{"formula": "H-Si(110) surface with each top Si atom singly terminated", "case": "etch step (*Si)(*SiH)2Si• + PF5(g) → (*Si)(*SiH)2SiF + PF4(g) (the dangling bond taking F from PF5), cell area 1.25 nm²", "xc": "r2SCAN+rVV10", "remark": "its k-points omit Γ, so the gap may be too wide", "highest occupied level of the slab (before the step, relative to vacuum) [eV]": -5.07, "lowest unoccupied level of the slab (before the step, relative to vacuum) [eV]": -3.87, "highest occupied level of the slab (after the step, with any gaseous product gone, relative to vacuum) [eV]": -5.45}
{"formula": "(101) surface of α-cristobalite SiO2 with 4.9 Q³ silanols per nm²", "case": "reaction O-Ti(C5Me5)(OMe)2* + H2O → O-Ti(C5Me5)(OH)(OMe)* + MeOH (co-reactant's ligand exchange; following O-H* + Ti(C5Me5)(OMe)3 → O-Ti(C5Me5)(OMe)2* + MeOH; the grafted Ti is bonded to one O of the surface), cell area 1.63 nm²", "xc": "r2SCAN+rVV10", "highest occupied level of the slab (before the step, relative to vacuum) [eV]": -5.42, "lowest unoccupied level of the slab (before the step, relative to vacuum) [eV]": -2.03, "change in the cell's outward dipole (at the transition state, from the surface before the step) [e Å]": 0.10, "Hirshfeld charge of the reacting Ti atom (at the transition state) [e]": 0.91}